First-principles data

TPSS predicts that a nanosheet of scandium(III) sulfide has an IP of 7.11 eV.
HSE12 predicts that CsLiTlBi (11-20) in R3m (9.8-Å-thick slab) has an IP of 3.35 eV.
r2SCAN+D3(BJ) predicts that the (11-20) surface of Cd4ZnS4Te in R3m (8.3 Å film) has an IP of 5.86 eV.
DFT-r2SCAN predicts that CaCuAs (110) in I41md (7.2-Å-thick slab) has an IP of 4.07 eV.
PBEsol+D3 predicts that a sheet of BiSbSe2Te in R3m (2 layers) (remark: doubtful) has an IP of 5.23 eV.
HSE06+D3 gives a sheet of ZrSnS4 in C2/c (1 layer) an IP of 7.40 eV.
HSE12s predicts that BeHgS2 (100) in Pna21 (12.8-Å-thick slab) has an IP of 6.68 eV.
DFT (LDA) gives a nanosheet of SbGaTe3 in P21/m (2-layer slab) an IP of 4.94 eV.
DFT-HSE06 gives In substituting for Zn in a sheet of SnZnSSe (1 in 9) (remark: doubtful: the k-mesh, or the interpolation on it, may be too coarse) an IP of 4.27 eV.
DFT-r2SCAN gives Ag2SiSe3 (010) in P21/c (10.3-Å-thick slab) an IP of 5.63 eV.
DFT-PBEsol gives the (100) surface of SrGeV2O8 in C2/m (12.6 Å film) an IP of 6.41 eV.
DFT (LDA) gives CdHg4SeTe4 (010) in Imm2 (9.1-Å-thick slab) an IP of 5.20 eV.